DFT results

compound & symmetry & functional & remark & energy relative to the composition-weighted average of SnGe and SnSi in their Cm forms [meV per atom] \\
\hline
Sn$_{5}$Si$_{3}$Ge$_{2}$ & Cm & optB88-vdW & doubtful: it includes the strain energy of another functional's geometry & 12.67 \\